a Si dangling bond (backed by two C and one O) near the interface of SiO2 on 3C-SiC(001), 0.8 Å into the 3C-SiC from interface 1, total charge 0, reaction: Si• + H2 → Si-H + H
functional: RPBE
remark: one path at one site in one model; no saddle lies above both ends; the same calculation in HSE06 missed its lab check
relative energy of the transition state (zero: separated neutral dangling bond and H2 gas molecule): 1.88 eV